InAlN₂ (R-3m, #166) was studied in HSEsol, where its calculated smallest direct gap equals 3.516 eV. Experiment gives Al0.5In0.5N (alloy, wurtzite, P63mc) an optical gap of 2.56 eV (film, sputtered on sapphire, degenerate n-type 10^20-10^21 cm-3, Burstein-Moss shifted).